Computed values

Crystal	Case	Theory	Cr–Cl bond length (avg.) [angstrom]	d_avg(Cr–OH₂) [angstrom]	Total number of HBs donated to the outer solvating waters	no. of H-bonds accepted from outer H₂O
aqueous [CrCl4(H2O)2]⁻	octahedral, quartet	B3LYP-D4/C-PCM with 12 explicit outer waters	2.385	2.016	4	7